Calculated properties

Calculations on magnesium-doped BAs (F-43m) with a dopant concentration of 5.7×10²⁰ atoms/cm³ (1.56% of the boron replaced) (periodic array of neutral dopants, at the undoped r2SCAN lattice, no spin-orbit coupling) with TASK on r2SCAN geometries (remark: not checked against measurements) yield a valence band maximum minus Fermi energy for the pristine crystal with an equal number of holes in the rigid-band picture of 0.285 eV and a g(E_F) of the undoped host in the rigid-band model at equal hole concentration of 3.1e+21 per eV per cm³.
With HSE06 on r2SCAN geometries, we obtain for GaSb (F-43m) with Ge on 6.25% of the Sb sites (1.1×10²¹ cm⁻³) (periodic array of neutral dopants, at the undoped r2SCAN+rVV10 lattice, no spin-orbit coupling) (remark: not checked against measurements) a valence band maximum minus Fermi energy for the pristine crystal with an equal number of holes in the rigid-band picture of 0.386 eV and a g(E_F) of the undoped host in the rigid-band model at equal hole concentration of 4.7e+21 per eV per cm³.
With DFT-r2SCAN, we obtain for InP (F-43m) with Ca on 3.12% of the In sites (6.1×10²⁰ cm⁻³) (periodic array of neutral dopants, at the undoped r2SCAN+rVV10 lattice, no spin-orbit coupling) (remark: not checked against measurements) an E_VBM − E_F of 0.146 eV and a distance of the Fermi level below the bottom of the conduction band of 1.280 eV.
Calculations on cubic BN (F-43m) with C on 6.25% of the N sites (5.3×10²¹ cm⁻³) (periodic array of neutral dopants, at the undoped r2SCAN lattice, no spin-orbit coupling) with TASK on r2SCAN geometries (remark: not checked against measurements) yield a valence band maximum minus Fermi energy for the pristine crystal with an equal number of holes in the rigid-band picture of 0.521 eV and a g(E_F) of the undoped host in the rigid-band model at equal hole concentration of 1.6e+22 per eV per cm³.
Calculations on 2H-MoTe₂:V (P63/mmc, [V] = 5.4×10²⁰ cm⁻³, 4.17% of Mo sites) (bulk layered crystal, periodic array of neutral dopants, at the undoped r2SCAN+rVV10 lattice, no spin-orbit coupling) with r2SCAN on r2SCAN+rVV10 geometries (remark: not checked against measurements; the sampled k-points may miss some valleys) yield an E_VBM − E_F of 0.106 eV and a distance of the Fermi level below the bottom of the conduction band of 0.955 eV.
Calculations on GaP (F-43m) with Cd on 3.12% of the Ga sites (7.7×10²⁰ cm⁻³) (periodic array of neutral dopants, at the undoped r2SCAN lattice, no spin-orbit coupling) with DFT-r2SCAN (remark: not checked against measurements) yield a valence band maximum minus Fermi energy for the pristine crystal with an equal number of holes in the rigid-band picture of 0.216 eV and a g(E_F) of the undoped host in the rigid-band model at equal hole concentration of 5.5e+21 per eV per cm³.
With TASK on r2SCAN geometries, we obtain for GaAlAs₂ in the P-4m2 structure with 6.25% substitution of Ga by Zn (6.8×10²⁰ cm⁻³) (ordered alloy, periodic array of neutral dopants, at the undoped r2SCAN lattice, no spin-orbit coupling) (remark: not checked against measurements) an E_VBM − E_F of 0.185 eV and a distance of the Fermi level below the bottom of the conduction band of 2.165 eV.
Calculations on 2H-MoS2 (P63/mmc) with N on 2.08% of the S sites (7.7×10²⁰ cm⁻³) (bulk layered crystal, periodic array of neutral dopants, at the undoped r2SCAN+rVV10 lattice, no spin-orbit coupling) with TASK on r2SCAN+rVV10 geometries (remark: not checked against measurements) yield an E_VBM − E_F of 0.328 eV and a distance of the Fermi level below the bottom of the conduction band of 1.432 eV.
Calculations on AlP (F-43m) with Mg on 3.12% of the Al sites (7.6×10²⁰ cm⁻³) (periodic array of neutral dopants, at the undoped r2SCAN lattice, no spin-orbit coupling) with LAK on r2SCAN geometries (remark: not checked against measurements) yield an E_VBM − E_F of 0.105 eV and a distance of the Fermi level below the bottom of the conduction band of 2.462 eV.
With DFT-r2SCAN, we obtain for InAs (F-43m) with Mn on 3.12% of the In sites (5.6×10²⁰ cm⁻³) (periodic array of neutral dopants, at the undoped r2SCAN+rVV10 lattice, no spin-orbit coupling) (remark: not checked against measurements) an ε_v − ε_F for the undoped host with a jellium background at matched hole concentration of 0.181 eV.
Calculations on GaAlAs₂ in the P-4m2 structure with 3.12% substitution of As by Si (6.8×10²⁰ cm⁻³) (ordered alloy, periodic array of neutral dopants, at the undoped r2SCAN lattice, no spin-orbit coupling) with TASK on r2SCAN geometries (remark: not checked against measurements) yield a valence band maximum minus Fermi energy for the pristine crystal with an equal number of holes in the rigid-band picture of 0.192 eV and a g(E_F) of the undoped host in the rigid-band model at equal hole concentration of 5.7e+21 per eV per cm³.
With HSE06 on r2SCAN+rVV10 geometries, we obtain for 2H-phase MoSe₂ (P63/mmc) with 6.25% substitution of Sb for Se (dopant density 2.0×10²¹ cm⁻³) (bulk layered crystal, periodic array of neutral dopants, at the undoped r2SCAN+rVV10 lattice, no spin-orbit coupling) (remark: not checked against measurements) a valence band maximum minus Fermi energy for the pristine crystal with an equal number of holes in the rigid-band picture of 0.461 eV and a g(E_F) of the undoped host in the rigid-band model at equal hole concentration of 1.3e+22 per eV per cm³.
With TASK on r2SCAN geometries, we obtain for Si3Ge (P-4m2) with Be on 2.08% of the Si sites (7.5×10²⁰ cm⁻³) (ordered alloy, periodic array of neutral dopants, site beside 2 Si and 2 Ge, at the undoped r2SCAN lattice, site symmetry mm2, no spin-orbit coupling) (remark: not checked against measurements; another form is close in energy, and other methods may prefer it) an ε_v − ε_F for the undoped host with a jellium background at matched hole concentration of 0.477 eV.
Calculations on nitrogen-doped ZnSe (F-43m) with a dopant concentration of 3.4×10²⁰ atoms/cm³ (1.56% of the selenium replaced) (periodic array of neutral dopants, at the undoped r2SCAN lattice, no spin-orbit coupling) with DFT-r2SCAN (remark: not checked against measurements) yield an E_VBM − E_F of 0.086 eV and a distance of the Fermi level below the bottom of the conduction band of 1.862 eV.
With HSE06 on r2SCAN geometries, we obtain for BAs (F-43m) at 6.25% Be occupancy of the B site (2.3×10²¹ Be atoms per cm³) (periodic array of neutral dopants, at the undoped r2SCAN lattice, no spin-orbit coupling) (remark: not checked against measurements) an ε_v − ε_F for the undoped host with a jellium background at matched hole concentration of 0.612 eV.
With DFT-r2SCAN, we obtain for InAlP2 (P-4m2) with Zn on 12.5% of the In sites (1.4×10²¹ cm⁻³) (ordered alloy, periodic array of neutral dopants, at the undoped r2SCAN lattice, no spin-orbit coupling) (remark: not checked against measurements) an E_VBM − E_F of 0.276 eV and a distance of the Fermi level below the bottom of the conduction band of 2.197 eV.